{"formula": "Ni7Co12Li2", "sg": "P-3m1, no. 164", "xc": "r2SCAN meta-GGA", "elongation of the equilibrium morphology": 1, "flatness of the crystal's equilibrium form": 1.81, "area fraction of the dominant facet family in the Wulff shape [%]": 47, "mean surface energy of the equilibrium morphology [J/m2]": 1.68, "ΔE_f (5 nm particle) [eV/atom]": 0.176}
{"formula": "Zr5Sc2Li2N8(0001) surface", "sg": "P3m1, no. 156", "xc": "r2SCAN meta-GGA", "surface energy [J/m2]": 0.55}
{"formula": "ordered CdTe0.5Se0.5", "sg": "Pna21, no. 33", "xc": "HSE06 hybrid DFT", "total magnetic moment per atom [μB per atom]": 0.00}
{"formula": "SF8(11-23) surface", "sg": "R-3, no. 148", "xc": "r2SCAN+rVV10", "remark": "perhaps lowered by a distortion", "surface energy [J/m2]": 0.05}
{"formula": "CaSrBaH4Cl2", "sg": "I4mm, no. 107", "xc": "r2SCAN meta-GGA", "crystallographic density D_x [g cm⁻³]": 3.33, "energy relative to competing phases [meV atom⁻¹]": 36, "cohesive energy of the solid [eV/atom]": 3.40}
{"formula": "BeCu2SiTe4", "sg": "Pc, no. 7", "xc": "r2SCAN+rVV10", "crystallographic density D_x [g cm⁻³]": 5.67, "energy relative to competing phases [meV atom⁻¹]": 13, "cohesive energy of the solid [eV/atom]": 3.56}
{"formula": "Rh2InSn3", "sg": "Fmm2", "xc": "r2SCAN meta-GGA", "V/N [Å³ per atom]": 19.7}
{"formula": "ZnCd5O6(131) surface", "sg": "C2/m, no. 12", "xc": "r2SCAN meta-GGA", "ionisation energy [eV]": 4.99}